Calculated properties

Task: estimate the DFT-PBEsol result for YZnGa (space group P63/mmc) (r2SCAN structure).
Answer: Sharvin conductance per unit area through the (0001) plane 0.262 ×10¹⁵ S/m², Sharvin conductance per unit area through the (10-10) plane 0.402 ×10¹⁵ S/m², Sharvin conductance per unit area through the (11-20) plane 0.416 ×10¹⁵ S/m² and Sharvin conductance per unit area through the (10-11) plane 0.403 ×10¹⁵ S/m²